Calculated properties

r2SCAN+rVV10 predicts that monoclinic SrN6 (space group C2/c) has a ρ of 2.85 g cm⁻³, a ΔE vs. competing phases of 80 meV per atom and an E_coh per atom of 4.63 eV per atom. Experimentally, SrN6 (Fddd) has a density of 2.73 g/cm³.
r2SCAN+rVV10 gives tetragonal RbF·2H2O (space group P4mm) a ρ of 2.70 g cm⁻³ and an E_coh per atom of 3.63 eV per atom.
r2SCAN+U gives rhombohedral TaNiSr2O6 (space group R-3) a ρ of 7.01 g cm⁻³ and a ΔE vs. competing phases of 26 meV per atom.
DFT-PBE gives hexagonal ScLiGe (space group P-62m) a ρ of 3.93 g cm⁻³, a ΔE vs. competing phases of -49 meV per atom, an E_coh per atom of 3.83 eV per atom and a D(E_F) of 0.11 per eV per atom.
DFT-PBE predicts that hexagonal Ir3Ta2Zr3 (space group P63/mcm) has a ρ of 13.48 g cm⁻³, an E_coh per atom of 7.82 eV per atom and a D(E_F) of 0.89 per eV per atom.
r2SCAN+rVV10 gives monoclinic Na2GeN2 (space group C2/c) a ρ of 3.58 g cm⁻³ and an E_coh per atom of 3.48 eV per atom.
DFT (r2SCAN) predicts that perovskite-type Rh3ScB has a ρ of 8.83 g cm⁻³, a ΔE vs. competing phases of -99 meV per atom and a D(E_F) of 0.65 per eV per atom.
r2SCAN+rVV10 predicts that orthorhombic ThC2Cl2 (space group Pmmn) has a ρ of 5.23 g cm⁻³, a ΔE vs. competing phases of 429 meV per atom and an E_coh per atom of 5.91 eV per atom.
r2SCAN+rVV10 gives LiV2F7 (space group C2221) a ρ of 3.71 g cm⁻³, a ΔE vs. competing phases of 6 meV per atom and an E_coh per atom of 5.06 eV per atom.
r2SCAN+rVV10 predicts that tetragonal TcRb2OBr4 (space group P4/mmm) has a ρ of 4.20 g cm⁻³, a ΔE vs. competing phases of 100 meV per atom and an E_coh per atom of 3.59 eV per atom.
DFT-PBE predicts that orthorhombic OsReB6 (space group Imm2) has a ρ of 10.86 g cm⁻³, a ΔE vs. competing phases of 82 meV per atom, an E_coh per atom of 6.90 eV per atom and a D(E_F) of 0.25 per eV per atom.
DFT (r2SCAN) gives orthorhombic GaAuTe2 (space group Ibam) a ρ of 7.10 g cm⁻³, a ΔE vs. competing phases of -15 meV per atom and an E_coh per atom of 3.00 eV per atom.
r2SCAN+rVV10 predicts that trigonal PtMnTe2S (space group P-3m1) has a ρ of 7.60 g cm⁻³, a ΔE vs. competing phases of 38 meV per atom, an E_coh per atom of 4.19 eV per atom and a D(E_F) of 0.23 per eV per atom.
DFT-PBE gives tetragonal Sm3O4Br (space group P4/mmm) a ρ of 6.56 g cm⁻³ and a ΔE vs. competing phases of 110 meV per atom. Experiment gives Sm3O4Br (phase not stated) a density of 6.64 g/cm³ (orthorhombic).
DFT-PBE gives orthorhombic Ta5LaB4C2 (space group Pmmm) (no spin) a ρ of 12.25 g cm⁻³, an E_coh per atom of 7.71 eV per atom and a D(E_F) of 0.40 per eV per atom.
r2SCAN+U predicts that rhombohedral AlCoNaF6 (space group R3) has a ρ of 3.48 g cm⁻³ and a ΔE vs. competing phases of 31 meV per atom.
DFT (r2SCAN) gives rhombohedral Ce7O12 (space group R-3) a ρ of 6.57 g cm⁻³, a ΔE vs. competing phases of -22 meV per atom, an E_coh per atom of 7.01 eV per atom and a D(E_F) of 1.57 per eV per atom.
DFT-PBEsol gives orthorhombic Mn3Hf2LiP3 (space group Amm2) a ρ of 8.70 g cm⁻³ and a D(E_F) of 0.62 per eV per atom.
r2SCAN+rVV10 predicts that triclinic RbC4PO3 (space group P1) has a ρ of 2.86 g cm⁻³, a ΔE vs. competing phases of 32 meV per atom, an E_coh per atom of 6.21 eV per atom and a D(E_F) of 0.00 per eV per atom.
DFT-PBE gives cubic CaLi2Ge (space group Fm-3m) a ρ of 2.89 g cm⁻³, a ΔE vs. competing phases of 2 meV per atom, an E_coh per atom of 2.64 eV per atom and a D(E_F) of 0.02 per eV per atom.
r2SCAN+rVV10 gives monoclinic FeS (space group C2) a ρ of 3.98 g cm⁻³, a ΔE vs. competing phases of 63 meV per atom, an E_coh per atom of 4.47 eV per atom and a D(E_F) of 0.24 per eV per atom. Measurements on FeS (NiAs type, P63/mmc) find a cohesive energy of 4.14 eV per atom. Measurements on FeS (troilite, P-62c) find a density of 4.7 g/cm³ (specific gravity of mineral).
r2SCAN+U predicts that triclinic TiCrO3 (space group P-1) has a ρ of 4.78 g cm⁻³ and a ΔE vs. competing phases of 25 meV per atom.
DFT (r2SCAN) predicts that orthorhombic FeSI (space group I212121) has a ρ of 3.73 g cm⁻³ and an E_coh per atom of 3.32 eV per atom.
r2SCAN+rVV10 gives tetragonal NiW4Ta4Se (space group P4/nmm) a ρ of 15.99 g cm⁻³, an E_coh per atom of 7.67 eV per atom and a D(E_F) of 0.44 per eV per atom.